Ag₁₂Au₃Cu (P4/mmm), Pd substituting for Au (site 1 of 2), sublattice concentration 1/6 by HSE06 => density of states within about 0.4 eV of the Fermi level 0.244 states/eV per atom
NiTi (Pnma), Nb substituting for Ti, sublattice concentration 1/16 by HSEsol => density of states within about 0.4 eV of the Fermi level 0.578 states/eV per atom
Ca₂GeIn₂Sr (Cmcm) by PBEsol => density of states within about 0.4 eV of the Fermi level 0.495 states/eV per atom
Sc2C (P-3m1), Hf substituting for Sc, 1 in 18 by PBEsol => density of states within about 0.4 eV of the Fermi level 0.828 states/eV per atom
Cu3BiTe4 (Fmm2) by PBEsol => density of states within about 0.4 eV of the Fermi level 0.527 states/eV per atom
Cr3Si-type Nb₃Si, Mg substituting for Nb, sublattice concentration 1/24 by r2SCAN => density of states within about 0.4 eV of the Fermi level 0.858 states/eV per atom
CuSiY (P6₃/mmc) by r2SCAN => density of states within about 0.4 eV of the Fermi level 0.413 states/eV per atom
fluorite-type PtAl2 (Fm-3m), Mn substituting for Pt, 1 in 8 by PBEsol => density of states within about 0.4 eV of the Fermi level 0.470 states/eV per atom, spin polarisation near the Fermi level -5.40 %, net spin moment of the cell 1.296 μB, largest spin moment on one atom 1.246 μB
L12 AuCu3 (Pm-3m), Mg substituting for Cu, 16.7% Mg by r2SCAN+D3(BJ) => density of states within about 0.4 eV of the Fermi level 0.288 states/eV per atom
CuSr (Pnma), neutral Cu monovacancy (site 2 of 2), supercell of 32 atoms by HSE06 => density of states within about 0.4 eV of the Fermi level 0.493 states/eV per atom
GdCuGe (P63/mmc), Si substituting for Ge, 1 in 8 by r2SCAN => density of states within about 0.4 eV of the Fermi level 0.297 states/eV per atom, spin polarisation near the Fermi level 44.91 %, net spin moment of the cell 56.58 μB, largest spin moment on one atom 6.818 μB
Zr (Fm3̄m), neutral B interstitial, supercell of 27 atoms by r2SCAN => density of states within about 0.4 eV of the Fermi level 1.289 states/eV per atom
BaGaPt (P2₁3), neutral Ga monovacancy, supercell of 24 atoms by PBEsol => density of states within about 0.4 eV of the Fermi level 0.569 states/eV per atom
CHf₆N₆Zr (R3m), neutral N monovacancy (site 3 of 6), supercell of 56 atoms by PBEsol => density of states within about 0.4 eV of the Fermi level 0.290 states/eV per atom
Ca₂LiPt (Cm) by SCAN => density of states within about 0.4 eV of the Fermi level 0.508 states/eV per atom
AuY₃Zn₂ (P3̄m1), Cd substituting for Au, sublattice concentration 1/6 by r2SCAN => density of states within about 0.4 eV of the Fermi level 0.677 states/eV per atom
LiO₉Ru₂Sr₃ (P3̄), Ba substituting for Sr (site 1 of 2), sublattice concentration 1/9 by optB88-vdW => density of states within about 0.4 eV of the Fermi level 0.581 states/eV per atom
C₃Nb₅Ta (R3), neutral Nb monovacancy (site 3 of 3), supercell of 36 atoms by PBEsol => density of states within about 0.4 eV of the Fermi level 0.562 states/eV per atom
Al₁₁As₄MgN₈ (P3m1), middle dopant pair by r2SCAN => density of states within about 0.4 eV of the Fermi level 0.080 states/eV per atom, interaction energy of the pair (negative for attraction) 0.848 eV
AlFe₂Ti (P4/mmm) by r2SCAN => density of states within about 0.4 eV of the Fermi level 0.639 states/eV per atom, spin polarisation near the Fermi level -70.40 %, largest spin moment on one atom 0.759 μB
AgGaLa₆ (C2/m) by PBEsol => density of states within about 0.4 eV of the Fermi level 1.218 states/eV per atom
Al₂MoTi₃ (P3̄m1), neutral antisite Ti on the Mo sublattice, supercell of 54 atoms by PBEsol => density of states within about 0.4 eV of the Fermi level 0.660 states/eV per atom
N₂SSc₄Sn (P6̄m2), neutral antisite N on the S sublattice, supercell of 32 atoms by HISS => density of states within about 0.4 eV of the Fermi level 0.270 states/eV per atom
Rh2ZnIn2 (P4/mbm) by HSE06 => density of states within about 0.4 eV of the Fermi level 0.324 states/eV per atom